Calculated properties

According to hybrid DFT (HSE06), hexagonal BaAuSi [P-6m2, No. 187] has a ΔHf of -0.6 eV per atom. According to MS2, monoclinic cadmium metaniobate [C2/m, No. 12] (remark: doubtful: it includes the strain energy of another functional's geometry) has a ΔHf of -2.4 eV per atom.